Q: What does DD-PBE0 on HSE06 geometries give for a carbon–silicon divacancy (V_{C}–V_{Si}) in 4H-carborundum (4H polytype, charge -3, spin 1/2, on the hexagonal site of C and the quasi-cubic site of Si, about Cs symmetry, nucleus: C with 4 Si at 1.87 to 1.90 Å, 4.82 Å from the atom with the most spin, mean of 2 alike)?
A: The isotropic HFCC for ¹³C is 28.0 MHz, the axial component b of the carbon-13 hyperfine tensor (A∥ = a + 2b) is 3.01 MHz and the net unpaired spin inside the atomic Voronoi polyhedron is 0.035 electrons.